Formula; Symmetry; Case; Method; Remark; Result
InGa7As8; Pm; neutral H interstitial, 32-atom cell, from the pure elements; PBEsol; doubtful; defect formation enthalpy ΔH_f 1.44 eV
Hf2FeIr2CoGa2; P-4m2; V_Co^×, 32 atoms/cell; PBEsol; -; highest spin magnetic moment among all atomic sites 0.856 Bohr magnetons
Sn2Ge3C(11-20) slab; P3m1; slab thickness = 3.9 Å; HSE06; doubtful: this k-mesh is coarse for a metal; ionization potential (IP) 4.88 eV
Mn2Sn3O8; C2/m; N_O (next to 3 Sn), site fraction 1/16; PBEsol+DMFT; -; "largest lasting magnetic moment of any d shell in the paramagnetic regime 4.855 Bohr magnetons; max. instantaneous d moment 4.870 Bohr magnetons"